An O atom (bonded to 3 Zn; to 5 Zn without the defect; 2.96 Å from the defect) at interstitial H (charge +1; as a hydroxyl; nearest metals Zn at 2.4 Å, Zn at 2.5 Å, Zn at 2.6 Å, In at 2.7 Å and Zn at 2.8 Å) in In-Zn-O in the amorphous phase (In:Zn at. ratio 1:3) was studied in HSE06 on r2SCAN geometries (remark: such values missed their lab check; a learned potential made the glass; includes a lasting rearrangement of the glass), where its quadrupole coupling C_Q of ¹⁷O equals -4.77 MHz.
Within DFT (r2SCAN), an O atom (bonded to 3 In and 1 Zn; to 4 In without the defect; 3.77 Å from the defect) at an O vacancy holding one H (charge +1; as H on metal; the missing O was bonded to 2 In and 2 Zn; nearest metals Zn at 1.8 Å, In at 2.1 Å, In at 2.5 Å, Zn at 2.6 Å and In at 3.1 Å) in a-InGaZnO (In:Ga:Zn = 3:1:2) (remark: such values missed their lab check; a learned potential made the glass) is found to have a quadrupole coupling C_Q of ¹⁷O of 4.27 MHz and a field-gradient asymmetry η of 0.57.
Within DFT (r2SCAN), an O atom (neighbours Ga at 1.85 Å (which has 4 O), Ga at 1.86 Å (4 O), Ga at 1.88 Å (5 O); 2.97 Å from the defect) at an O vacancy holding one H (charge +1; as H on metal; the missing O was bonded to 3 Ga; nearest metals Ga at 1.9 Å, Ga at 2.3 Å, Ga at 2.3 Å, Zn at 2.5 Å and Ga at 3.4 Å) in a-InGaZnO (In:Ga:Zn = 1:2:1) (remark: such values missed their lab check; a learned potential made the glass) is found to have a quadrupole coupling C_Q of ¹⁷O of 5.59 MHz and a field-gradient asymmetry η of 0.42.
Within HSE06 on r2SCAN geometries, an O atom (bonded to 1 In and 2 Ga at 1.81 to 2.07 Å) in a-InGaZnO (In:Ga:Zn = 2:2:1) (defect-free quenched configuration #8) (remark: such values missed their lab check; a learned potential made the glass) is found to have a quadrupole coupling C_Q of ¹⁷O of 5.72 MHz.
An O atom (bonded to 2 In and 1 Ga; 3.40 Å from the defect) at an O vacancy holding one H (charge +1; as H on metal; the missing O was bonded to 1 In, 1 Ga and 1 Zn; nearest metals Ga at 1.8 Å, Zn at 2.1 Å, In at 2.4 Å, Zn at 3.0 Å and Ga at 3.5 Å) in amorphous-phase InGaZnO4 was studied in DFT (r2SCAN) (remark: such values missed their lab check; a learned potential made the glass; includes a lasting rearrangement of the glass), where its quadrupole coupling C_Q of ¹⁷O equals 6.70 MHz and its field-gradient asymmetry η equals 0.39.
An O atom (bonded to 4 In at 2.11 to 2.27 Å) in In-Zn-O in the amorphous phase (In:Zn at. ratio 1:2) (defect-free quenched configuration #2) was studied in DFT (r2SCAN) (remark: such values missed their lab check; a learned potential made the glass), where its quadrupole coupling C_Q of ¹⁷O equals 2.33 MHz and its field-gradient asymmetry η equals 0.44.
Within HSE06 on r2SCAN geometries, an O atom (bonded to 3 Ga; 3.12 Å from the defect) at an O vacancy holding one H (charge +1; as H on metal; the missing O was bonded to 4 Ga; nearest metals Ga at 1.8 Å, Ga at 2.1 Å, Ga at 2.2 Å, Ga at 2.3 Å and Ga at 3.4 Å) in amorphous-phase Ga2O3 (remark: such values missed their lab check; a learned potential made the glass) is found to have a quadrupole coupling C_Q of ¹⁷O of 5.30 MHz.
An O atom (bonded to 1 In, 1 Ga and 2 Zn at 1.81 to 2.44 Å) in a-InGaZnO (In:Ga:Zn = 1:1:4) (defect-free quenched configuration #3) was studied in HSE06 on r2SCAN geometries (remark: such values missed their lab check; a learned potential made the glass), where its quadrupole coupling C_Q of ¹⁷O equals 3.97 MHz.
Within LAK on r2SCAN geometries, an O atom (bonded to 2 In and 1 Ga; 2.66 Å from the defect) at interstitial H (charge +1; as a hydroxyl; nearest metals In at 2.6 Å, In at 2.7 Å, In at 2.7 Å, Zn at 2.8 Å and Ga at 3.2 Å) in amorphous In-Ga-Zn oxide (In:Ga:Zn = 2:1:1) (remark: such values missed their lab check; a learned potential made the glass) is found to have a quadrupole coupling C_Q of ¹⁷O of 3.31 MHz.
Within DFT (r2SCAN), an O atom (bonded to 4 Ga; 3.96 Å from the defect) at an O vacancy holding one H (charge +1; as H on metal; the missing O was bonded to 2 Ga and 1 Zn; nearest metals Ga at 1.9 Å, Ga at 2.0 Å, Ga at 3.2 Å, Ga at 3.3 Å and Zn at 3.5 Å) in Ga-Zn-O in the amorphous phase (Ga:Zn at. ratio 5:1) (remark: such values missed their lab check; a learned potential made the glass) is found to have a quadrupole coupling C_Q of ¹⁷O of -2.76 MHz and a field-gradient asymmetry η of 0.85.
An O atom (bonded to 4 In at 2.13 to 2.25 Å) in amorphous In-Ga-Zn oxide (In:Ga:Zn = 2:1:3) (defect-free, quenched sample 1) was studied in HSE06 on r2SCAN geometries (remark: such values missed their lab check; a learned potential made the glass), where its quadrupole coupling C_Q of ¹⁷O equals -1.59 MHz.
Within LAK on r2SCAN geometries, an O atom (bonded to 1 Ga and 3 Zn; 3.93 Å from the defect) at interstitial H (charge -1; as H on metal; nearest metals Zn at 1.7 Å, In at 1.9 Å, Zn at 2.3 Å, Zn at 2.9 Å and Ga at 3.1 Å) in a-InGaZnO (In:Ga:Zn = 1:1:2) (remark: such values missed their lab check; a learned potential made the glass; usually not the lowest form at this charge; includes a lasting rearrangement of the glass; the sign means little, as η is near 1) is found to have a quadrupole coupling C_Q of ¹⁷O of 2.28 MHz.
An O atom (bonded to 2 In, 1 Ga and 1 Zn at 1.90 to 2.46 Å) in a-InGaZnO (In:Ga:Zn = 5:1:6) (defect-free quenched configuration #4) was studied in DFT (r2SCAN) (remark: such values missed their lab check; a learned potential made the glass), where its quadrupole coupling C_Q of ¹⁷O equals -2.60 MHz and its field-gradient asymmetry η equals 0.80.
An O atom (bonded to 1 In, 1 Ga and 1 Zn at 1.83 to 2.18 Å) in amorphous In-Ga-Zn oxide (In:Ga:Zn = 1:3:6) (defect-free, quenched sample 3) was studied in HSE06 on r2SCAN geometries (remark: such values missed their lab check; a learned potential made the glass), where its quadrupole coupling C_Q of ¹⁷O equals 5.45 MHz.
An O atom (bonded to 3 In and 1 Zn; 2.98 Å from the defect) at an O vacancy (charge +2; the missing O was bonded to 2 In, 1 Ga and 1 Zn; nearest metals Ga at 2.3 Å, In at 2.3 Å, In at 2.5 Å, Zn at 2.7 Å and In at 3.6 Å) in a-InGaZnO (In:Ga:Zn = 4:1:1) was studied in HSE06 on r2SCAN geometries (remark: such values missed their lab check; a learned potential made the glass; includes a lasting rearrangement of the glass), where its quadrupole coupling C_Q of ¹⁷O equals 3.72 MHz.
Within r2SCAN with semicore states, an O atom (bonded to 1 In and 2 Ga at 1.86 to 2.08 Å) in In-Ga-O in the amorphous phase (In:Ga at. ratio 1:5) (defect-free quenched configuration #1) (remark: such values missed their lab check; a learned potential made the glass) is found to have a quadrupole coupling C_Q of ¹⁷O of 4.76 MHz.
Within DFT (r2SCAN), an O atom (bonded to 1 In and 3 Zn at 1.94 to 2.28 Å) in In-Zn-O in the amorphous phase (In:Zn at. ratio 1:1) (defect-free quenched configuration #4) (remark: such values missed their lab check; a learned potential made the glass) is found to have a quadrupole coupling C_Q of ¹⁷O of -1.65 MHz and a field-gradient asymmetry η of 0.20.
An O atom (bonded to 4 In; 3.39 Å from the defect) at interstitial H (charge -1; as a hydroxyl; nearest metals In at 2.3 Å, In at 2.6 Å, In at 2.7 Å, In at 2.8 Å and In at 3.0 Å) in amorphous-phase In2O3 was studied in HSE06 on r2SCAN geometries (remark: such values missed their lab check; a learned potential made the glass; it may ionize in a larger cell; metals trap two of the electrons, and in HSE06 such forms are almost never as stable as charge +1; includes a lasting rearrangement of the glass; the sign means little, as η is near 1), where its quadrupole coupling C_Q of ¹⁷O equals -2.21 MHz.
An O atom (bonded to 3 In and 1 Ga at 1.96 to 2.39 Å) in In-Ga-O in the amorphous phase (In:Ga at. ratio 2:1) (defect-free quenched configuration #1) was studied in r2SCAN with semicore states (remark: such values missed their lab check; a learned potential made the glass), where its quadrupole coupling C_Q of ¹⁷O equals 4.06 MHz.
An O atom (bonded to 2 Ga and 1 Zn; 2.88 Å from the defect) at an O vacancy holding one H (charge -1; as H on metal; the missing O was bonded to 3 Ga; nearest metals Ga at 1.8 Å, Ga at 2.0 Å, Ga at 2.3 Å, In at 2.8 Å and Ga at 2.9 Å) in a-InGaZnO (In:Ga:Zn = 1:4:1) was studied in HSE06 on r2SCAN geometries (remark: such values missed their lab check; a learned potential made the glass; metals trap two of the electrons, and in HSE06 such forms are almost never as stable as charge +1; includes a lasting rearrangement of the glass), where its quadrupole coupling C_Q of ¹⁷O equals 5.56 MHz.
Within r2SCAN with semicore states, an O atom (bonded to 3 Ga at 1.83 to 1.95 Å) in In-Ga-O in the amorphous phase (In:Ga at. ratio 1:2) (defect-free quenched configuration #2) (remark: such values missed their lab check; a learned potential made the glass) is found to have a quadrupole coupling C_Q of ¹⁷O of 6.11 MHz.
Within HSE06 on r2SCAN geometries, an O atom (bonded to 1 Ga and 3 Zn; 3.26 Å from the defect) at an O vacancy (charge +2; the missing O was bonded to 1 In, 2 Ga and 1 Zn; nearest metals Ga at 1.9 Å, Ga at 2.2 Å, Zn at 2.3 Å, In at 2.7 Å and Ga at 3.0 Å) in amorphous In-Ga-Zn oxide (In:Ga:Zn = 2:3:1) (remark: such values missed their lab check; a learned potential made the glass) is found to have a quadrupole coupling C_Q of ¹⁷O of -1.76 MHz.
Within LAK on r2SCAN geometries, an O atom (bonded to 3 Ga; 3.75 Å from the defect) at an O vacancy holding two H (charge 0; as two H on metals; the missing O was bonded to 2 Ga and 1 Zn; nearest metals Ga at 1.7 Å, Zn at 2.0 Å, Ga at 2.0 Å, Ga at 3.1 Å and In at 3.4 Å) in amorphous In-Ga-Zn oxide (In:Ga:Zn = 1:3:2) (remark: such values missed their lab check; a learned potential made the glass) is found to have a quadrupole coupling C_Q of ¹⁷O of 6.08 MHz.
Within HSE06 on r2SCAN geometries, an O atom (bonded to 2 In, 1 Ga and 1 Zn; 3.17 Å from the defect) at interstitial H (charge +1; as a hydroxyl; nearest metals In at 2.5 Å, In at 2.7 Å, Zn at 2.8 Å, In at 2.9 Å and In at 3.0 Å) in a-InGaZnO (In:Ga:Zn = 5:1:3) (remark: such values missed their lab check; a learned potential made the glass) is found to have a quadrupole coupling C_Q of ¹⁷O of 3.18 MHz.